Simulation summary

1. PtAuPb2 (P-3m1): HSE06 V/N 23.8 Å3/atom
2. HfTa₆P₄ (P-6m2): HSE06 V/N 16.0 Å3/atom